Computed values

In3AlN2As2 [P3m1] by PBEsol+D3(BJ) -> formation energy -0.04 eV/atom
Ta2IrAl3 [P63/mmc] by DFT-HSE06 (remark: doubtful: it includes the strain energy of another functional's geometry) -> formation energy -0.69 eV/atom
LiHfRhGe [F-43m] by DFT-PBEsol -> formation energy -0.76 eV/atom
ZrCr6Ge6 [P6/mmm] by DFT-PBEsol -> formation energy -0.26 eV/atom
CeIrAl4Ga2 [P4/mmm] by DFT-PBEsol -> formation energy -0.62 eV/atom
LaCrSe3 [R-3] by DFT-r2SCAN -> formation energy -1.49 eV/atom
ZrVMoGa4 [I-4m2] by MS0 (remark: doubtful: it includes the strain energy of another functional's geometry) -> formation energy -0.46 eV/atom
Lu6P2SbAs3 [Cm] by DFT-r2SCAN -> formation energy -1.63 eV/atom
LiBa4Ta3O12 [Im-3m] by AM05 (remark: doubtful: it includes the strain energy of another functional's geometry) -> formation energy -2.89 eV/atom
PdLi8 [I4/mmm] by rSCAN (remark: doubtful: it includes the strain energy of another functional's geometry) -> formation energy -0.11 eV/atom
UNiSb [P6_3/mmc] by DFT (LDA) -> formation energy -0.18 eV/atom
LaAu2O4 [I4_1/a] by SevenNet-l3i5 (machine-learned potential) -> formation energy -1.37 eV/atom